Simulation summary

With r²SCAN, we obtain for O-site N near the a-HfO2/a-InGa3Zn2O8 interface (1.9 Å into the amorphous HfO2 from interface 1, at a site bonded to 3 Hf + 1 Zn) (remark: one site in one model; a metastable level in HSE06; the same calculation in HSE06 missed its lab check) a (0/-1) charge transition level above the VBM of amorphous InGa3Zn2O8 of 1.35 eV.